{"compound": "β-Si3N4(0001) with 6.0 F and 6.0 NH per nm²", "system": "recoil ejection of NH from the surface, kick along the outward normal to the group NH as a whole, which has 2 N-Si bonds to the surface and whose N lies 1.32 Å below the highest atom, 1.50 nm² cell at 0 K", "method": "r2SCAN molecular dynamics", "remark": "not checked against measurements", "estimated outward kinetic energy Ek retained by NH after ejection by a recoil of 12.06 eV [eV]": 0.39, "estimated outward kinetic energy Ek retained by NH after ejection by a recoil of 12.58 eV [eV]": 1.80, "estimated outward kinetic energy Ek retained by NH after ejection by a recoil of 13.7 eV [eV]": 3.61}